First-principles data

Cr3Fe3Ge2 (Amm2), +4.5% shear strain between [100] and [010] by PBEsol → electronic density of states near the Fermi level (within about 0.2 eV) 0.942 states/eV per atom, spin polarisation near the Fermi level -0.12 %, maximum site-projected spin moment 1.935 Bohr magnetons, E_strain 4.488 meV/atom, σ_shear 2.619 GPa
rhombohedral zirconium titanium carbide ZrTiC (No. 160) by PBE → electronic density of states near the Fermi level (within about 0.2 eV) 0.572 states/eV per atom, mean Fermi speed 3.141 10⁵ m/s, orientationally averaged unscreened plasma frequency 3.495 eV, unscreened plasma energy in the basal plane 3.802 eV, Drude ħω_p (c-axis component) 2.784 eV, direction-averaged ρλ 14.70 10⁻¹⁶ Ω m²